Simulation summary

| Compound | System | Method | Remark | C_Q (e²qQ/h) of ¹⁷O [MHz] | EFG tensor asymmetry |
|---|---|---|---|---|---|
| non-crystalline Ga-Zn oxide of metal composition Ga:Zn = 5:1 | O atom (bonded to 3 Ga at 1.85 to 1.89 Å), pristine, quenched model 3 | r2SCAN meta-GGA | such values missed their lab check; a learned potential made the glass | 6.49 | 0.27 |
| non-crystalline Ga-Zn oxide of metal composition Ga:Zn = 1:2 | O atom (bonded to 1 Ga and 2 Zn; 3.13 Å from the defect) at interstitial H (charge -1; as H on metal; nearest metals Zn at 1.7 Å, Ga at 1.7 Å, Ga at 2.7 Å, Zn at 2.8 Å and Zn at 3.1 Å) | r2SCAN meta-GGA | such values missed their lab check; a learned potential made the glass; usually not the lowest form at this charge | 5.42 | 0.26 |